DFT results

crystal & system & method & remark & result \\
\hline
beta-Si$_3$N$_4$ (0001) surface, 6.0 NH$_2$/nm² + 6.0 NH/nm² & reaction N-H* + HfCp(NMe2)3 → N-Hf(C5H5)(NMe2)2* + HNMe2 (first ligand exchange), surface cell area 1.50 nm² & r2SCAN+rVV10 & - & QTAIM (Bader) charge of the reacting H atom at the transition state 0.47 e; QTAIM (Bader) charge of the reacting Hf atom at the transition state 2.39 e \\
amorphous Ta$_2$O$_5$ with 4.7×10¹⁴ OH/cm² & reaction O-H* + AlMe2Cl → O-AlMeCl* + CH4 (first ligand exchange), surface cell area 1.27 nm² & r2SCAN+rVV10 & one patch of a glass that a learned potential made & QTAIM (Bader) charge of the reacting H atom at the transition state 0.48 e; QTAIM (Bader) charge of the reacting Al atom at the transition state 2.46 e; QTAIM (Bader) charge of the reacting C atom at the transition state -0.69 e \\
bare W(110) slab & reaction nPrCOOH → C4H7O* + O* + H* (in which further bonds part too; nPrCOOH = butanoic acid), 1.13 nm² surface unit cell & r2SCAN+rVV10 & - & partial charge of the reacting H atom at the transition state from Bader analysis 0.18 e \\
amorphous TiO$_2$ with 4.1 OH per 100 Å² of surface & reaction O-H* + Hf(NMe2)4 → O-Hf(NMe2)3* + HNMe2 (Hf(NMe2)4 = tetrakis(dimethylamido)hafnium) at a full inhibitor layer of 3-hexyne (bound by hexyne + H* → C6H11*; 2.7 per nm²), less one molecule per cell,, 1.46 nm² surface unit cell & r2SCAN+rVV10 & one patch of a glass that a learned potential made & partial charge of the reacting H atom at the transition state from Bader analysis 0.60 e; partial charge of the reacting Hf atom at the transition state from Bader analysis 2.51 e; partial charge of the reacting N atom at the transition state from Bader analysis -1.23 e \\
amorphous SiO$_2$ with 4.1×10¹⁴ OH/cm² & reaction O-H* + Si(OEt)4 → O-Si(OEt)3* + EtOH (first ligand exchange), surface cell area 1.45 nm² & r2SCAN+rVV10 & one patch of a glass that a learned potential made & QTAIM (Bader) charge of the reacting H atom at the transition state 0.64 e; QTAIM (Bader) charge of the reacting Si atom at the transition state 3.32 e \\
amorphous HfO$_2$ with 6.7 OH per 100 Å² of surface & reaction O-H* + Hf(OtBu)4 → O-Hf(OtBu)3* + tBuOH (Hf(OtBu)4 = tetrakis(tert-butoxo)hafnium) at a full inhibitor layer of acetic acid (bound by AcOH + OH* → C2H3O2* + H2O; 6.7 per nm²), less one molecule per cell,, 1.19 nm² surface unit cell & r2SCAN+rVV10 & a surface atom is drawn up, over an unknown barrier; an unconfirmed saddle; one patch of a glass that a learned potential made & partial charge of the reacting H atom at the transition state from Bader analysis 0.58 e; partial charge of the reacting Hf atom at the transition state from Bader analysis 2.64 e \\
bare Ru(0001) & reaction PhCOOH → C7H5O2* + H* (by O-H scission; PhCOOH = benzoic acid), 1.01 nm² cell & r2SCAN+rVV10 & - & partial charge of the reacting H atom at the transition state from Bader analysis 0.22 e \\
TiN(111) ending in a complete oxygen layer at the would-be nitrogen sites, with every third O atom bonded to H & reaction O-H* + butanal → O-(butanal·H)*, 0.93 nm² surface unit cell & r2SCAN+rVV10 & - & partial charge of the reacting H atom at the transition state from Bader analysis 0.65 e; partial charge of the reacting C atom at the transition state from Bader analysis 0.92 e \\